Computed values

1. Sc4TeSe in Cmcm: vdW-DF-cx (remark: doubtful: it includes the strain energy of another functional's geometry) mixing energy relative to Sc2Te and Sc2Se in the I4/mmm structure 25.74 meV/atom
2. Sc8Te3Se in Amm2, #38: rMS-RPBEl (remark: doubtful: it includes the strain energy of another functional's geometry) mixing energy relative to Sc2Te and Sc2Se in the I4/mmm structure 12.32 meV/atom